Computed values

formula	case	theory	WBI of the Ti–N bond to the leaving group	intrinsic atomic orbital partial charge on the central titanium atom [e]	IAO charge q(N) of the leaving atom [e]
first intermediate in the aqueous cleavage of the Ti-N bond of Ti(OH)3-NH2 (a cluster model of the oxidised surface of a nitride of Ti) by H2O2 (keeping its O-O bond)	3 further explicit waters, etchant at 1 mol/L, a path on which the metal first binds the new group; at this point: with the bond whole and a new group other than water on the metal	ωB97M-V/SMD//B3LYP-D4	0.33	1.37	-0.79
second transition state in the aqueous cleavage of the Ti-N bond of Ti(OH)3-NHTi(OH)3 (a cluster model of the oxidised surface of a nitride of Ti) by F⁻	3 further explicit waters, etchant at 1 mol/L, a path on which the metal first binds the new group; at this point: Ti-N breaks	ωB97M-V/SMD//B3LYP-D4	0.07	1.46	-0.92